Simulation summary

[HSE] CN4Pu2 (P-3m1, no. 164): calculated least direct gap = 1.67 eV